| compound | space group | case | method | remark | result |
|---|---|---|---|---|---|
| BaTiAs2 | Cmcm | - | r²SCAN | - | volume per atom 26.5 Å³/atom |
| Fe₂Si | #189 | P = 3 GPa | WC | - | net magnetic moment μ 1.21 μ_B/atom |
| Mg3SSe2 | P3m1 | - | GGA-PBEsol | - | static dielectric constant κ 7.2 |
| MnFe₃In₄ | #123 | - | GGA-PBEsol | doubtful | density of states within about 0.2 eV of the Fermi energy 1.223 states/eV per atom; E_MCA (positive: easy axis, negative: easy plane) -0.252 meV per atom; MAE density (easy axis if positive) -2.546 MJ/m³ |
| zinc-blende BeSe | F-43m | -3% biaxial strain in the (111) plane | WC | - | volume per atom 16.1 Å³/atom |
| Zr2Co2Li | Immm | - | r²SCAN | doubtful: the average over energy may be far from the value at the Fermi level itself, and can even change the other way | density of states within about 0.2 eV of the Fermi energy 0.766 states/eV per atom |
| ordered GaSe₀.₇₅S₀.₂₅ | #186 | - | r2SCAN+D3(BJ) | - | volume per atom 23.7 Å³/atom |
| C50H56F4N4O2 | P-1 | - | rVV10 | - | crystal density 1.333 g cm⁻³; mean distance to the closest neighbouring atom 1.158 Å; a-axis lattice constant 6.915 Å; lattice parameter b 7.574 Å; lattice constant c 20.48 Å; ⟨d⟩ from the O site to its 2 NNs 1.391 Å |
| V2Mn3Au | P63/mmc | - | GGA-PBEsol | - | volume per atom 12.6 Å³/atom |
| Cu₂Cr₃NbS₈ | #166 | - | GGA-PBEsol | - | elastic constant C13 64.67 GPa; elastic constant C33 128.6 GPa; elastic constant C44 36.90 GPa; maximum site-projected spin moment 2.475 μ_B; Hill-averaged Poisson ratio 0.321; polycrystalline longitudinal sound velocity 5.771 km/s |
| MnNi₂ | #71 | - | LDA | not the ground state; doubtful: it includes the strain energy of another functional's geometry | formation energy per atom 0.02 eV atom⁻¹ |
| CoPd₄Ni₂Fe | #99 | - | MACE-MPA-0 (machine-learned potential) | - | formation energy per atom 0.02 eV atom⁻¹ |